DFT results

[r2SCAN meta-GGA] MoP in P-6m2, free-standing 1.13 nm thick (11-20) film, 7 atomic layers, with 5.6 O atoms/nm² adsorbed in an ordered layer on the top face (remark: not checked against measurements; magnetic here, unlike the bulk, perhaps spuriously): [E(slab + n O) − E(slab) − (n/2) E(O₂)]/n without ZPE = -3.41 eV